Simulation summary

PET-OMat-S (machine-learned potential) predicts that orthorhombic Fe1 Ga4 Ir1 Y2 in Amm2 (remark: not the ground state; without LO-TO splitting) has a maximum zone-center phonon frequency (no LO-TO splitting) of 223 cm⁻¹.

PBEsol predicts that a neutral S vacancy in Ba3OS2 in P-3m1 (24-atom cell, from the pure elements) has a ΔEf of 4.39 eV.

PET-MAD-S 1.6 (machine-learned potential) predicts that Sr2In3GaS8 in P222 has a G_Hill of 20.23 GPa, a VRH-averaged elastic modulus E of 51.03 GPa, a maximum zone-centre vibrational frequency of the computational cell of 363.0 cm⁻¹, a ΔE_mix vs. I422 SrIn2S4 and I422 SrGa2S4 of 7.117 meV per atom, a VRH Poisson's ratio of 0.261 and a longitudinal wave velocity of the polycrystalline aggregate of 4.000 km s⁻¹.

BEEF-vdW predicts that orthorhombic Cu5 Pd1 Y6 in Cmmm has a near-Fermi-level density of states (DOS, window half-width ≈ 0.4 eV) of 0.726 states/eV per atom.

BEEF-vdW gives orthorhombic Au2 Ba1 Se4 V1 in I222 a near-Fermi-level density of states (DOS, window half-width ≈ 0.2 eV) of 0.375 states/eV per atom, a degree of spin polarisation around EF of 98.66 % and a highest spin moment of any atom of 1.109 Bohr magnetons.

LDA gives a (101) surface slab of Ca2 Pd3 Sc1 (thickness: approx. 10 Å, indexing: ordered cell) a computed band-gap energy of 0.00 eV.

r2SCAN+SOC predicts that tetragonal Hf3 Ru1 Zn2(110) in P4/mmm (6.9-Å-thick slab) (remark: doubtful: it includes the strain energy of another functional's geometry) has a surface energy γ of 1.97 J/m^2.

r2SCAN predicts that the (110) surface of Ta4NbMo5 in P4/mmm (9.0 Å film) (remark: doubtful) has a near-Fermi-level density of states (DOS, window half-width ≈ 0.2 eV) of 0.733 states/eV per atom.

WC gives a S atom occupying a Te lattice site (S_Te) in trigonal Au1 Pt2 Te3 in P-3m1 (1 of 18 replaced) (remark: doubtful: it includes the strain energy of another functional's geometry) an energy of substitution of -0.43 eV.

PET-OMAD-S (machine-learned potential) predicts that monoclinic Ag3 Ga1 In2 Se6 in C2/m has an enthalpy of formation of -0.31 eV per atom.

MACE-MPA-0 (machine-learned potential) predicts that monoclinic Hg1 Se4 Zn3 in Cm has a transverse sound velocity vt of the polycrystalline aggregate of 1.854 km s⁻¹ and a Debye temperature from elastic constants of 210.5 K.

sX-LDA gives a 2D slab of monoclinic S1 Te1 W1 in Pm (2-layer) a computed band-gap energy of 1.22 eV.

PBEsol predicts that tetragonal La2 Mg1 Y1(110) in P4mm (10.4-Å-thick slab) has an E_vac − EF of 3.11 eV.

HSE06 predicts that the (100) surface of Sc5CO5 in C2/m (4.7 Å film) has an E_vac − EF of 2.12 eV.

rVV10 predicts that the neutral vanadium vacancy (Vac_V) (7-fold site) in orthorhombic V3O7 (trivanadium heptoxide) in Pmmn (supercell of 40 atoms, under vanadium-rich conditions) has a ΔEf of 9.26 eV.

PBEsol predicts that a Ni atom occupying a Cu lattice site (Ni_Cu) in hexagonal Au4 Cu1 Sn3 in P-6m2 (1 of 4 replaced) has an energy of substitution of 0.51 eV.

optB88-vdW gives the neutral Se vacancy (V_Se) (site 2 of 4) in trigonal Pt5 S1 Se4 Te5 in P3m1 (simulation box of 45 atoms) a near-Fermi-level density of states (DOS, window half-width ≈ 0.4 eV) of 0.364 states/eV per atom.

PBEsol gives a P atom occupying a Te lattice site (P_Te) in tetragonal Ga4 Sb2 Sn1 Te1 in I-42m (1 of 4 replaced) an energy of substitution of 0.23 eV.

HSE06 gives hexagonal Co1 Ga3 Ge2 La3(10-10) in P-62m (18.6-Å-thick slab) a near-Fermi-level density of states (DOS, window half-width ≈ 0.2 eV) of 0.260 states/eV per atom, a degree of spin polarisation around EF of 32.52 % and a highest spin moment of any atom of 1.578 Bohr magnetons.

BEEF-vdW predicts that Ru2CoNi in Pmmm has a near-Fermi-level density of states (DOS, window half-width ≈ 0.4 eV) of 1.322 states/eV per atom, a degree of spin polarisation around EF of -6.97 % and a highest spin moment of any atom of 1.014 Bohr magnetons.

HSE06 gives orthorhombic B1 N1 Ti2(001) in Cmcm (4.5-Å-thick slab) (remark: doubtful: it includes the strain energy of another functional's geometry) a surface energy γ of 3.01 J/m^2.

PET-OMat-S (machine-learned potential) gives Au substituting for Cu in MgCuIn4 in I4/mcm (1 in 4) an energy of substitution of -0.85 eV.

HSE06 predicts that orthorhombic Bi2 Ca1 Mg2 in Fmmm has a computed band-gap energy of 0.16 eV.

PBEsol+D3(BJ) predicts that the neutral Ag vacancy (V_Ag) (site 2 of 2) in β-silver mercury iodide (35-atom simulation cell, with respect to the elemental phases) (remark: doubtful: it includes the strain energy of another functional's geometry) has a ΔEf of 0.85 eV.

OFR2 predicts that a neutral W-on-Se antisite (site 5 of 6) in TaW3S2Se6 in Pm (24-atom cell, from the pure elements) (remark: doubtful: it includes the strain energy of another functional's geometry) has a ΔEf of 5.47 eV.

MACE-MPA-0 (machine-learned potential) gives a neutral Sr vacancy (site 2 of 3) in Sr7Au3 in P63mc (40-atom cell, Sr-rich) a ΔEf of 1.43 eV.

r2SCAN gives tetragonal Ru2 Ta1 in I4_1/amd a lattice parameter a of 3.851 Å, a lattice constant c of 24.20 Å, a ρ of 14.18 g/cm^3, an average distance from each atom to its closest neighbor of 2.686 Å and a shortest nearest-neighbor distance of 2.666 Å.

PBEsol gives Mg2Cd2TeS3 in Cm a bulk modulus K of 53 GPa.

BEEF-vdW predicts that orthorhombic Ga4 Mg2 Zn3(110) in Fmmm (6.6-Å-thick slab) (remark: doubtful: the cells may differ in a second way, such as a distortion that only some of them made, so their differences needn't come from the stated change) has an E_vac − EF of 4.26 eV.

r2SCAN predicts that orthorhombic Ir5 Mn1(010) in Cmmm (17.0-Å-thick slab) has a near-Fermi-level density of states (DOS, window half-width ≈ 0.2 eV) of 0.952 states/eV per atom, a degree of spin polarisation around EF of 25.01 % and a highest spin moment of any atom of 3.212 Bohr magnetons.

r2SCAN gives a Pb atom occupying an Al lattice site (Pb_Al) in tetragonal Al1 Pt1 Rh2 in I-4m2 (1 of 8 replaced) an energy of substitution of 2.50 eV.

PBEsol gives Ba substituting for La in LaNiO2 in P4/mmm (1 in 8) an energy of substitution of 1.28 eV.